crystal; symmetry; case; functional; remark; result
Zn on Ru's site in amorphous Ru37Ta37N26; -; mean over sites; RPBE on r2SCAN geometries; "not checked against measurements; a learned potential made the glass; only 2 sites gave a value"; substitution energy relative to bulk Zn and bulk Ru 0.32 eV
gas-phase dissociative ionization e⁻ + Y(iPr)Cl2 → Y(iPr)Cl⁺ + Cl + 2 e⁻; -; -; B2GP-PLYP-D3(BJ)//ωB97X-D3(BJ); not checked against measurements; 0 K thermochemical threshold energy 10.99 eV
an extra Rh atom in amorphous Al3O3N; -; mean over cells' lowest sites; DD-PBE0 on r2SCAN geometries; "not checked against measurements; a learned potential made the glass; an electronic state is unsure"; (+3/+2) CTL above the VBM 1.49 eV
single Ni adatom at a close-packed step of Pt(100); -; -; transition-state theory on RPBE with r2SCAN+rVV10's prefactor; the same calculation in r2SCAN+rVV10 missed its lab check on barriers; "terrace diffusion hop rate per path at 25 °C 0.0039 s⁻¹; terrace diffusion hop rate per path at 100 °C 4.1 s⁻¹; terrace diffusion hop rate per path at 250 °C 11000 s⁻¹; terrace diffusion hop rate per path at 400 °C 910000 s⁻¹"
Sn adsorbed on free-standing single-layer InSe; -; -; rev-vdW-DF2; not checked against measurements; neutral-defect formation energy with μ_Sn from α-Sn 1.75 eV
HfO2/SiO2 on Si(110); -; "O atom (bonded to 4 Hf at 2.10 to 2.38 Å; 2.7 Å from the defect's centre; 4.2 Å into the amorphous HfO2 from the SiO2/HfO2 interface nearest the channel's lower face) at an O vacancy (charge 0; 4.8 Å into the amorphous HfO2 from the SiO2/HfO2 interface nearest the channel's upper face) in a stack"; r2SCAN ΔSCF on HSE06 geometries; "atoms' shifts narrowly missed their lab check; one small model of the interface; not converged with the cell's size"; ΔEB(O 1s) relative to the same atom in the defect-free system 0.22 eV
a-Ga-Zn-O (cation ratio Ga:Zn = 1:5); -; Zn atom (bonded to 4 O at 1.92 to 2.02 Å) (the higher in coupling of 2 such), defect-free, quenched sample 5; r2SCAN with semicore states; "such values missed their lab check; a learned potential made the glass; the sign means little, as η is near 1"; ⁶⁷Zn C_Q -12.1 MHz
pristine (101) facet of anatase TiO2; -; "Cl atom (bonded to Si, and to Ti of the surface; one of 2 alike) of intact adsorbed SiH2Cl2, coverage 0.86 per nm²"; HSE06 ΔSCF on r2SCAN+rVV10 geometries; "its lab check passed, but had no case like this; at best metastable, as a reacted form is lower"; binding energy Eb of the chlorine 2p3/2 level with respect to the vacuum level of the surface without adsorbates (calibrated to one measured line) 206.05 eV
reaction Ir(CH2CHCHCH2)(Cp)* → Ir(cyclo[CCHCHCHCH])(CH2CHCHCH2)* + H* on Ir(211); -; -; harmonic transition-state theory on optB88-vdW//rev-vdW-DF2; "the same calculation in rev-vdW-DF2 missed its lab check on barriers; an adsorbate's ring lies on the surface, and has nearly left its metal"; log10(k_rev/s⁻¹) at 300 °C, per site at unit coverages -5.8
β-Si3N4; P63/m; K on Si's site, charge -3, K relaxed off the site, like an interstitial beside a vacancy; DFT-r2SCAN; rough, as a distortion around the defect is nearly unstable; "smallest eigenvalue of the on-site force-constant matrix of K 3.1 eV/Å²; on-site IFC of K (intermediate axis) 8.2 eV/Å²; maximum principal value of the onsite force-constant tensor Φii of the potassium atom 16.1 eV/Å²"
GaSb (F-43m) with Te on 1.56% of the Sb sites (2.7×10²⁰ cm⁻³); -; periodic array of neutral dopants, at the undoped r2SCAN+rVV10 lattice, no spin-orbit coupling; TASK on r2SCAN geometries; "the same calculation in HSE06 missed its lab check; the sampled k-points may miss some valleys"; "EF − E_VBM 1.322 eV; energy upshift ΔE of the fundamental absorption edge 0.450 eV; optical (conductivity) effective mass of electrons 0.164 m_e; bare plasma energy 1.52 eV"
monoclinic ZrO2; P21/c; Pd on Zr's site, net spin 0 μB at charge 0 and 1 μB at charge -1; r2SCAN + one-dimensional multiphonon theory with HSE06 coupling; "the host also self-traps holes; other routes probably dominate; such values missed their lab check badly, and real capture can be far faster"; hole capture cross-section σp at 300 K via direct multiphonon emission, defect charge q = -1 before capture 7.4e-18 cm²
gaseous AlF(OH)2; -; name: fluorodihydroxoaluminium; G0W0@ωB97X-D3(BJ)//ωB97X-D3(BJ); -; BE of occupied level 1 (levels counted from the highest, degeneracies grouped) 12.5 eV
InGaZnO4 (amorphous, quench rate = 270 K/ps); -; "O atom (bonded to 1 In, 1 Ga and 2 Zn; to 2 In and 2 Zn without the defect; 3.76 Å from the defect) at an O vacancy holding one H (charge -1; as H on metal; the missing O was bonded to 1 In, 1 Ga and 2 Zn; nearest metals Ga at 1.7 Å, Zn at 1.9 Å, In at 2.1 Å, Zn at 2.2 Å and Zn at 3.4 Å)"; LAK on r2SCAN geometries; "such values missed their lab check; a learned potential made the glass; metals trap two of the electrons, and in HSE06 such forms are almost never as stable as charge +1"; ¹⁷O quadrupolar coupling constant C_Q 2.19 MHz
a-In-Zn-O (cation ratio In:Zn = 1:2); -; "O atom (neighbours In at 2.10 Å (which has 6 O), In at 2.16 Å (5 O), In at 2.17 Å (6 O); 3.9 Å from the defect) at an O vacancy holding one H (charge -1; as H on metal; the missing O was bonded to 1 In and 3 Zn; nearest metals Zn at 1.9 Å, Zn at 2.1 Å, In at 2.3 Å, Zn at 2.4 Å and Zn at 2.8 Å)"; LAK ΔSCF on r2SCAN geometries; "not checked against measurements; a learned potential made the glass; it may ionize in a larger cell; metals trap two of the electrons, and in HSE06 such forms are almost never as stable as charge +1; without the cell's charged background, about 0.2 eV higher per unit of positive charge"; ΔBE(O 1s) relative to the O mean in the defect-free film -0.53 eV
AlTi2C; P63/mmc, hexagonal; MAX-phase structure, in tension along [10-10], other stresses relaxed; DFT-r2SCAN; "not checked against measurements; approximate; only a few wavevectors were tested"; "true stress at the onset of the first instability (soft phonon mode) 27.9 GPa; nominal tensile strain at the onset of instability 14.2 %"
α-quartz SiO2(0001) slab with a geminal hydroxyl coverage of 9.7 OH/nm²; -; ordered monolayer of the silanetriol C6H3F5O3Si (O-H* + R-Si(OH)3 → O-Si(OH)2R* + H2O, R = pentafluorophenyl); r2SCAN+rVV10 on rev-vdW-DF2 geometries; "not checked against measurements; the silanes aren't cross-linked; a small difference, which magnifies errors; at one density or more, includes a rearrangement of the surface"; differential reaction energy per molecule from 2.44 to 3.25 molecules/nm² (negative = favorable) -0.4 eV
Ta; Im-3m; Ga on Ta's site at the 1/2⟨111⟩ screw dislocation, Burgers vector 1/2⟨111⟩, line along ⟨111⟩, one defect per 8.5 Å of line; DFT-PBEsol; the same calculation in r2SCAN missed its lab check; dislocation binding energy Eb (Eb > 0 means attraction) 0.32 eV
coherent Si0.5Ge0.5/Si(001) heterostructure with Si0.5Ge0.5 strained to the substrate; -; "Ge atom (bonded to 4 Si at 2.40 to 2.60 Å; 2.2 Å from the defect's centre; 0.9 Å into the Si0.5Ge0.5 from the interface) at a Si vacancy (charge -2; 2.1 Å into the Si0.5Ge0.5 from the interface) in a stack"; r2SCAN ΔSCF on HSE06 geometries; "atoms' shifts narrowly missed their lab check; one small model of the interface"; Ge 2p XPS peak shift towards higher binding energy from the mean peak position inside defect-free Si0.5Ge0.5 -0.81 eV
bare Rh(111) slab; -; Cl atom (bonded to 3 Rh of the surface) of the adsorbed product of the step WCl5 → WCl4* + Cl*, coverage 1.01 per nm²; r2SCAN ΔSCF on r2SCAN+rVV10 geometries; "its lab check passed, but had no case like this; the product may have lower forms"; Cl 2p3/2 core-level binding energy relative to EF (calibrated against one experimental peak) 198.54 eV
bare ruthenium (0001) substrate; -; band of the symmetric C-H stretch of CH3 bonded to N (3 modes per cell) at the reacting site after the step Ta(NMe2)5 → Ta(NMe2)4* + NMe2*, 1.0 nm² cell; DFT-PBEsol; "not checked against measurements; another conformer than in r2SCAN+rVV10; the product may have lower forms"; integrated IR absorption intensity per cell, polarised along the surface normal 140 km/mol
outward H diffusion at Ti(0001); -; 1.9 H atoms/nm², from its most stable site 2.15 to 4.3 Å deep to that up to 2.15 Å deep; rev-vdW-DF2; "this method missed its lab check; magnetic, but relaxed without spin"; "Ea (overall, without ZPE) 0.51 eV; ZPE correction to the activation energy 0 eV; attempt frequency ν0 (T = 300 °C) 9.3e+12 s⁻¹"
4H-SiC(000-1) terminated by one H per top-layer C atom, after adsorption of 2.0 H nm⁻²; -; removal of one surface atom as SiH(g), 0.98 nm² cell; HSE06//r2SCAN+rVV10; "not checked against measurements; a rebuilt layer, which a real surface needn't reach; an upper bound; on the hexagonally stacked one of this polytype's two terraces"; removal energy at the easiest site found, with any ligands taken from the surface 9.20 eV
H elimination from adsorbed SiHCl3 to adsorbed SiCl3 on Si-terminated RhSi(011) (MnP-type, lattice axes b < a < c) carrying 20.2 Rh/nm²; -; 1.58 nm² cell; harmonic transition-state theory on RPBE//rev-vdW-DF2; "the path may rise further; only an estimate, as no saddle converged; may be too fast, as any rise to the separated fragments isn't counted; further bonds break past the saddle"; log10 of the reaction probability per gas-surface collision at 300 °C -8.8